DFT results

## surface of dried amorphous SiO2, with exposed Si atoms under strain and 1.4 free OH per square nanometre, O atom (in C8H11O2Si; bonded to C and Si; one of 2 alike) of reacted SiPh(OMe)3 (split into C8H11O2Si (on O) and CH3O (on Si)), coverage 0.69 × 10¹⁴ cm⁻²
r2SCAN ΔSCF on r2SCAN+rVV10 geometries results
remark: its lab check passed, but had no case like this; one small patch, and a learned potential made the glass; the surface is metastable, as it has a lower form; other products may be lower
core-level O 1s binding energy (from the vacuum level of the adsorbate-free surface, calibrated to one measured line): 536.99 eV
core-level O 1s binding-energy shift (relative to the substrate's own line): -1.18 eV
initial-state part of the O 1s shift (relative to the substrate's own line): -1.32 eV
final-state (screening) part of the O 1s shift (relative to the substrate's own line): 0.14 eV

## hydroxylated m-HfO2(001) at a bridging OH coverage of 7.6 nm⁻², surface O atom (bonded to 2 Hf, and to Hf of the adsorbate; 0.2 Å below the adsorbate-free surface's top heavy atom) beside the adsorbed product of the step O-Hf(NEtMe)3* + H2O → O-Hf(NEtMe)2(OH)* + HNEtMe (earlier: Hf(NEtMe)4 binds at O-H and loses NEtMe as HNEtMe), coverage 0.95 × 10¹⁴ cm⁻²
PBEsol ΔSCF on r2SCAN+rVV10 geometries results
remark: its lab check passed, but had no case like this; the product may have lower forms
core-level O 1s binding energy (from the vacuum level of the adsorbate-free surface, calibrated to one measured line): 535.35 eV
core-level O 1s binding-energy shift (relative to the substrate's own line): -0.06 eV

## bare Rh(111), O atom (bonded to H and C, and to Rh of the surface; donating an H bond to O) of intact adsorbed acetylacetone (enol), coverage 1.01 per nm²
PBEsol ΔSCF on r2SCAN+rVV10 geometries results
remark: its lab check passed, but had no case like this
core-level O 1s binding energy (from the Fermi level, calibrated to one measured line): 532.23 eV

## gaseous diethoxy(methyl)silane (SiHMe(OEt)2), O atom (bonded to C and Si; one of 2 alike), in the isolated-molecule limit
PBEsol ΔSCF on r2SCAN+rVV10 geometries results
core-level O 1s binding energy (from the vacuum level, calibrated to one measured line): 537.71 eV
core-level O 1s binding-energy shift (relative to O bonded to 2 H in gaseous H2O): -2.19 eV

## Ir(111) slab with a p(2×2) array of O adatoms in threefold fcc positions (¼ monolayer), O atom (bonded to H and O; donating an H bond to O) of intact adsorbed H2O2, coverage 0.98 × 10¹⁴ cm⁻²
PBEsol ΔSCF on r2SCAN+rVV10 geometries results
remark: at best metastable, as a reacted form is lower
core-level O 1s binding energy (from the Fermi level, calibrated to one measured line): 531.61 eV

## hydroxylated alpha-phase Al2O3 (0001) with 15.3 × 10¹⁴ bridging OH groups per cm², O atom (in CH3O3S; bonded to S, and to Al of the surface; accepting an H bond from O) of the adsorbed product of the step OH* + MeSO3H → O3SMe* + H2O, coverage 0.73 × 10¹⁴ cm⁻²
PBEsol ΔSCF on r2SCAN+rVV10 geometries results
remark: its lab check passed, but had no case like this; the product may have lower forms
core-level O 1s binding energy (from the vacuum level of the adsorbate-free surface, calibrated to one measured line): 536.57 eV
core-level O 1s binding-energy shift (relative to the substrate's own line): 2.23 eV

## a-HfO2/a-In3GaZn2O8 stack, mean line of the regular O atoms inside the amorphous In3GaZn2O8 in a stack
PBEsol ΔSCF on HSE06 geometries results
remark: one small model of the interface
core-level O 1s binding energy (from the valence band maximum of amorphous In3GaZn2O8, calibrated to one measured line): 529.04 eV

## clean NiAl(110), O atom (bonded to C; one of 4 alike) of intact adsorbed W(CO)6, coverage 1.08 × 10¹⁴ cm⁻²
r2SCAN ΔSCF on r2SCAN+rVV10 geometries results
remark: its lab check passed, but had no case like this; at best metastable, as a reacted form is lower
core-level O 1s binding energy (from the Fermi level, calibrated to one measured line): 532.66 eV

## Ru(0001) surface with a 1/4 ML p(2×2) oxygen adlayer in hcp hollow sites, surface O atom (bonded to Ru, and to Si of the adsorbate; 0.8 Å above the adsorbate-free surface's top heavy atom) beside reacted SiH3Cl (split into ClHSi (on O and Ru) and 2 × H (on Ru)), coverage 0.99 × 10¹⁴ cm⁻²
PBEsol ΔSCF on r2SCAN+rVV10 geometries results
remark: its lab check passed, but had no case like this; other products may be lower
core-level O 1s binding energy (from the Fermi level, calibrated to one measured line): 529.48 eV

## amorphous InGaZnO4 with 6.9 OH per nm², surface O atom (bonded to 3 Ga; 4.1 Å below the adsorbate-free surface's top heavy atom) beside intact adsorbed AlCl3, coverage 0.86 per nm²
r2SCAN ΔSCF on r2SCAN+rVV10 geometries results
remark: its lab check passed, but had no case like this; one small patch, and a learned potential made the glass; the surface is metastable, as it has a lower form; a bond of the surface opens
core-level O 1s binding energy (from the vacuum level of the adsorbate-free surface, calibrated to one measured line): 535.63 eV
core-level O 1s binding-energy shift (relative to the substrate's own line): 1.08 eV
initial-state part of the O 1s shift (relative to the substrate's own line): 0.93 eV
final-state (screening) part of the O 1s shift (relative to the substrate's own line): 0.15 eV

## hydroxylated rutile SnO2(110), with 4.7 terminal OH and 4.7 bridging OH per nm², O atom (in ClMoO2; bonded to Mo; accepting an H bond from O; one of 2 alike) of the adsorbed product of the step O-H* + MoO2Cl2 → O-MoO2Cl* + HCl, coverage 0.78 × 10¹⁴ cm⁻²
HSE06 ΔSCF on r2SCAN+rVV10 geometries results
remark: its lab check passed, but had no case like this; the product may have lower forms
core-level O 1s binding energy (from the vacuum level of the adsorbate-free surface, calibrated to one measured line): 536.02 eV
core-level O 1s binding-energy shift (relative to the substrate's own line): -0.01 eV

## TiN(001)/a-Al2O3/TiN(001) (+5.2 O/nm²), O atom (bonded to 3 Al at 1.78 to 1.82 Å; 2.7 Å from the defect's centre; 3.8 Å into the amorphous Al2O3 from the electrode's outer plane) at an O vacancy (3.9 Å into the amorphous Al2O3 from the electrode's outer plane) in a stack
LAK ΔSCF on r2SCAN geometries results
remark: atoms' shifts narrowly missed their lab check; one small model of the interface; the stack has a lower, rebuilt form; the oxide's binding energies are probably too high
core-level O 1s binding energy (from the Fermi level, calibrated to one measured line): 531.83 eV